Simulation summary

Mg₃BN₃ (P4/mmm, no. 123) by r2SCAN, of the electrons alone -> double refraction 0.199, refractive index 2.161
ZrTi₂S₆ (P-31m, no. 162) by r2SCAN, of the electrons alone, at long wavelengths -> double refraction 1.221, refractive index 3.498
Ba₂CaSb₂ (P-3m1, no. 164) by r2SCAN, of the electrons alone, at long wavelengths -> double refraction 0.149, refractive index 2.981
TiO(C2O4) (Imm2) by r2SCAN, of the electrons alone -> double refraction 0.565, refractive index 1.811
LiHgBS₃ (Cc, no. 9) by r2SCAN, of the electrons alone -> double refraction 0.529, refractive index 2.303
KSbSe₂ (C2/c, no. 15) by r2SCAN, of the electrons alone -> double refraction 0.870, refractive index 2.499
LiTlTe₂ (I-42d, no. 122) by r2SCAN, of the electrons alone -> double refraction 0.115, refractive index 2.952
NaLiAs2Te4 (R-3m) by r2SCAN, of the electrons alone, at long wavelengths -> double refraction 1.758, refractive index 4.280
K2NaInP2 (Ibam) by r2SCAN, of the electrons alone, at long wavelengths -> double refraction 0.374
LiCaP (P6₃/mmc, no. 194) by r2SCAN, of the electrons alone, at long wavelengths -> double refraction 0.275, refractive index 2.730
K₂Te₂ (P-62m, no. 189) by r2SCAN, of the electrons alone, at long wavelengths -> double refraction 0.824, refractive index 2.088
Pb₂Os(CN)₆ (P-3, no. 147) by r2SCAN, of the electrons alone, at long wavelengths -> double refraction 0.086, refractive index 2.022